VGeSb (space group P4/nmm), (100) surface, 3.6 Å film; HSE06 (remark: doubtful); electron affinity 4.03 eV
ClOSc (space group Pmmn, No. 59), isolated sheet, N = 2 layers; SG4; electron affinity 3.90 eV
CaMgP2Se6, neutral selenium monovacancy in a sheet, 30-atom supercell; AM05 (remark: doubtful); electron affinity 3.95 eV
GeN4Si2 (space group P21/m, No. 11), (0 1 0) surface, film 5.9 angstroms in thickness; GGA-PBEsol; electron affinity 4.55 eV
I3RbZn (space group C2/m, No. 12), (0 0 1) surface, film 17.5 angstroms in thickness; HSEsol; electron affinity 2.36 eV
BiCa2Sb (space group R3m, No. 160), (11-20) surface, film 7.3 angstroms in thickness; HSE06; electron affinity 3.72 eV
GeO, isolated sheet; HISS; electron affinity 2.50 eV
BrH3O (space group R3m, No. 160), isolated sheet, N = 2 layers; HSE06+D3 (remark: doubtful); electron affinity 2.73 eV
GaInSTe (space group P-3m1, No. 164), isolated sheet, N = 2 layers; HSE06+D3; electron affinity 4.29 eV
Al3AsGa2P4 (space group Imm2, No. 44), (0 1 0) surface, film 3.9 angstroms in thickness; r²SCAN; electron affinity 3.62 eV
BaCdOPo (space group P63mc, No. 186), (11-20) surface, film 4.5 angstroms in thickness; HSE06; electron affinity 2.25 eV
Ga3InSSe3, neutral sulfur monovacancy in a sheet, 48-atom supercell; GGA-PBEsol; electron affinity 4.58 eV
I3Sc, yttrium replacing scandium in a sheet, 1 in every 8 substituted; HSE06; electron affinity 3.61 eV
Al2BaO8Ti2 (space group P-3, No. 147), (10-11) surface, film 4.1 angstroms in thickness; HSE06; electron affinity 1.92 eV
InS2Sb3Te4 (space group P1, No. 1), isolated sheet, N = 2 layers; rVV10; electron affinity 5.09 eV
FI2La, yttrium replacing lanthanum in a sheet, 1 in every 9 substituted; HSEsol; electron affinity 3.39 eV